DFT results

- Ag₃InSr₂ (space group Cm): DFT-LDA theoretical bandgap 0.00 eV
- NSc₂Zr (space group Immm): GGA-PBEsol (remark: without LO-TO splitting) highest optical phonon frequency at Γ 509 cm^-1
- trirutile-type Bi₂MgO₆, under biaxial strain of +1% in the (001) plane: HSE mean atomic volume 12.7 Å³ per atom
- Cu₂ScY (space group Fm-3m): HSE elastic tensor component C44 26.65 GPa, ν (Hill average) 0.327, longitudinal sound velocity vl (polycrystalline) 4.547 km/s, polycrystalline shear wave velocity 2.304 km/s, θD^el 286.2 K